Simulation summary

formula; case; theory; remark; result
thermal ALD of Ni2Si on Ni-terminated δ-Ni2Si(100) (axes b < a < c) from Ni(iPr-dad)2, then SiH3CH3; doses: 10 Pa for 2 s then 100 Pa for 10 s, with 5 s purges, iPr-dad: 1,4-diisopropyl-1,4-diazabutadiene; a mean-field microkinetic model on r2SCAN+rVV10//rev-vdW-DF2 (worse than guessing on published processes); "this model missed its lab check; growth from the precursor alone may be false; the model has no sink for the precursor's carbon, so any that stays limits growth; saturation is unsure, as dense layers rebuild the surface; no growth of Ni2Si, with solid C favoured; that may be false, as this functional puts deposition too far uphill"; net Ni growth per cycle (200 °C) 0.00 atoms/nm²
thermal Ni(EtCp)2/CH3OH ALD of Ni on Ni(111); doses: 10 Pa for 2 s then 100 Pa for 10 s, with 5 s purges; a mean-field microkinetic model on r2SCAN+rVV10//rev-vdW-DF2 (worse than guessing on published processes); "this model missed its lab check; the model has no sink for the precursor's carbon, so any that stays limits growth; no growth of Ni, with solid C favoured; that may be false, as this functional puts deposition too far uphill"; "net Ni growth per cycle (100 °C) 0.00 atoms/nm²; net Ni growth per cycle (200 °C) 0.00 atoms/nm²; net Ni growth per cycle (300 °C) 0.00 atoms/nm²; net Ni growth per cycle (400 °C) 0.00 atoms/nm²"